crystal; system; theory; remark; initial-state O 1s binding-energy shift (relative to its element's mean in the defect-free film) [eV]; initial-state O 1s binding-energy shift (relative to the same atom without the defect) [eV]
amorphous InGaZnO4; "O atom (bonded to 1 Ga and 2 Zn; 3.56 Å from the defect) at an O vacancy (charge +2; the missing O was bonded to 2 In and 1 Zn; nearest metals In at 2.0 Å, In at 2.1 Å, Zn at 2.8 Å, Zn at 3.5 Å and Ga at 3.6 Å)"; r²SCAN; "not checked against measurements; a learned potential made the glass; includes a lasting rearrangement of the glass; without the cell's charged background, about 0.2 eV higher per unit of positive charge; with the core hole its sign may differ"; -0.11; 0.44